When the potassium indium oxide KInO2 (space group P6_3/mmc, #194) ((11-20) in-plane biaxial strain of +2%, no out-of-plane cell relaxation) is calculated with r2SCAN meta-GGA, the mean distance to the nearest neighbour is 2.361 Å, the shortest distance from K to its first shell of neighbours is 2.757 Å and the longest distance from K to its first shell of neighbours is 2.770 Å.
We ran WC on Ta2CrCo3 (space group R-3m) (remark: doubtful: it includes the strain energy of another functional's geometry) and found that its formation energy is -0.23 eV per atom.
When the Mn-Cu compound Mn5Cu (space group Cmmm, #65) is calculated with vdW-DF, the theoretical band gap is 0.00 eV.
When Au1 Bi1 Ge1 (space group P3m1, #156) is calculated with BEEF-vdW, the density of states within about 0.4 eV of the Fermi level is 0.532 states/eV per atom.